bare (10-10) face of GaN, surface Ga atom (bonded to 3 N, and to W of the adsorbate; level with the adsorbate-free surface's top heavy atom) beside intact adsorbed W(CO)6, areal coverage of 1.01 per square nanometer
functional: r2SCAN ΔSCF on r2SCAN+rVV10 geometries
remark: its lab check passed, but had no case like this; its calibration, in a metal, may not carry over; at best metastable, as a reacted form is lower
Ga 2p3/2 core ionization energy (relative to the vacuum level of the surface with no adsorbate, calibrated using one experimental peak): 1122.52 eV